Simulation summary

Crystal, Space group, Case, Theory, Average nearest-neighbour interatomic distance [angstrom], Slab thickness between the outermost nuclei [angstrom], Closest atom–atom distance [angstrom]
indium phosphide (InP), -, "(110) facet, 14.5 Å thick film", hybrid DFT (HSE06), 2.536, 12.95, 2.510
C14 CeOs2, P63/mmc, "(10-10) surface, 9.2 Å film", DFT (r2SCAN), 2.710, 7.929, 2.472